{"compound": "Hf2O8SiSn", "space_group": "I-4m2, No. 119", "system": "neutral Sn antisite on the Hf site (8-fold site), calculated in a cell of 24 atoms", "method": "PBE0@PBE", "calculated widest gap near the Fermi level [eV]": 4.830, "calculated gap between filled and empty levels [eV]": 4.830}
{"compound": "KCl (muriate of potash)", "space_group": "Pm-3m, No. 221", "system": "Rb-on-K substitution, substituted fraction x = 1/16", "method": "DFT-PBEsol", "remark": "doubtful: it includes the strain energy of another functional's geometry", "substitution energy [eV]": -0.02}
{"compound": "CdGe2Li2Sn", "space_group": "R3m, No. 160", "system": "neutral Cd vacancy, 24-atom cell, chemical potentials of the pure elements", "method": "DFT-PBE", "remark": "doubtful: it includes the strain energy of another functional's geometry", "formation energy [eV]": 1.15}
{"compound": "zinc blende carborundum", "system": "Al-on-Si substitution, substituted fraction x = 1/16", "method": "DFT-PBEsol", "remark": "doubtful", "net spin moment of the cell [μB]": 0.211, "largest spin moment on one atom [μB]": 0.012}
{"compound": "BiTeI (bismuth tellurium iodide)", "space_group": "P63mc, No. 186", "method": "r²SCAN+D4", "electron effective mass [m_e]": 0.35}
{"compound": "NbO4Ru", "space_group": "Cmmm, No. 65", "method": "MACE-MPA-0 (machine-learned potential)", "remark": "without LO-TO splitting", "highest zone-center phonon [cm-1]": 609}
{"compound": "Si7Sn", "space_group": "R3, No. 146", "method": "DFT-HSE06", "calculated band gap [eV]": 0.00}
{"compound": "Cu3Al2", "space_group": "C2/m", "method": "MACE-MPA-0 (machine-learned potential)", "volume [Å³/atom]": 13.0}
{"compound": "Mo4S5Te3", "space_group": "P3m1, No. 156", "system": "Se-on-S substitution (site 1 of 5), substituted fraction x = 1/20", "method": "DFT (LDA)", "remark": "doubtful: it includes the strain energy of another functional's geometry", "substitution energy [eV]": 0.47}
{"compound": "Sc3In3AlGaN8", "space_group": "Cm", "method": "PET-OMAD-S (machine-learned potential)", "elastic Debye temperature [K]": 612.0}
{"compound": "Hf2TaNbC4", "space_group": "P2/m", "system": "neutral C vacancy (next to 3 Hf, 1 Nb and 2 Ta), 32-atom cell, from the pure elements", "method": "DFT-PBEsol", "formation energy [eV]": 1.04}
{"compound": "MoSiC2", "space_group": "P3m1", "system": "Nb substituting for Mo, 25% Nb", "method": "DFT-r2SCAN", "lattice constant a [Å]": 3.134, "lattice constant c [Å]": 5.540, "mean distance from the doped site to its 4 nearest neighbours [Å]": 2.111, "change in volume per atom [%]": 1.397}
{"compound": "Ag2AlCu2", "space_group": "R3m, No. 160", "method": "DFT-PBE", "remark": "doubtful: it includes the strain energy of another functional's geometry", "formation energy [eV/atom]": 0.05}
{"compound": "AlAs2Ga(100) surface", "space_group": "Pmn21, No. 31", "system": "film 6.1 angstroms in thickness", "method": "DFT-PBE", "surface energy [J/m2]": 0.68}
{"compound": "AuCuLi2O2", "space_group": "Fmmm, No. 69", "method": "SevenNet-0 (machine-learned potential)", "shear modulus (Hill average) [GPa]": 27.55, "Young's modulus (Hill average) [GPa]": 72.71, "highest zone-centre vibration of the computed cell [cm⁻¹]": 596.6, "Poisson's ratio (Hill average)": 0.320, "longitudinal speed of sound in a polycrystal [km/s]": 3.920, "transverse speed of sound in a polycrystal [km/s]": 2.018}
{"compound": "HfZr4", "space_group": "P-6m2", "system": "neutral Zr-on-Hf antisite, 40-atom cell", "method": "DFT-r2SCAN", "density of states within about 0.4 eV of the Fermi level [states/eV per atom]": 0.992}
{"compound": "C3Ta2Zr", "space_group": "P-3m1, No. 164", "method": "DFT-PBE", "lattice constant a [Å]": 3.213, "lattice constant c [Å]": 7.884, "density [g/cm³]": 11.53, "mean distance to the nearest neighbour [Å]": 2.256, "shortest distance between two atoms [Å]": 2.238}
{"compound": "AgNaO(110) surface", "space_group": "F-43m, No. 216", "system": "film 3.9 angstroms in thickness", "method": "RPBE", "ionization potential [eV]": 4.40}
{"compound": "Mg2HfSiAs4", "space_group": "I-4", "system": "Al substituting for Si, 1 in 4", "method": "DFT-PBEsol", "remark": "doubtful: the moment doesn't fit the electron count, so bands are partly filled on this k-mesh", "net spin moment of the cell [μB]": 0.600, "largest spin moment on one atom [μB]": 0.041}
{"compound": "BaGaLaO4", "space_group": "I4mm, No. 107", "system": "neutral O vacancy (next to 1 Ga), 35-atom cell, chemical potentials of the pure elements", "method": "DFT-PBE", "formation energy [eV]": 4.52}
{"compound": "Li (metallic lithium)", "system": "thin film exposing the (11-20) face, about 8 Å thick, with silver in place of the outermost lithium", "method": "DFT-r2SCAN", "density of states within about 0.2 eV of the Fermi level [states/eV per atom]": 0.308}
{"compound": "AlAsBiIn", "space_group": "Pmm2, No. 25", "system": "neutral Bi antisite on the Al site, calculated in a cell of 32 atoms", "method": "DFT-PBEsol", "mean outward shift of the defect site's first shell of neighbours [Å]": 0.296, "largest shift of a host atom [Å]": 0.439}
{"compound": "In2O3 (indium sesquioxide)", "space_group": "Pbcn, No. 60", "system": "(010) slab, film 11.2 angstroms in thickness", "method": "MACE-MPA-0+D3(BJ) (machine-learned potential)", "surface energy [J/m2]": 1.62}
{"compound": "Ga6As5Sb", "space_group": "R3", "method": "DFT-PBEsol", "lattice constant a [Å]": 7.001, "lattice constant c [Å]": 19.99}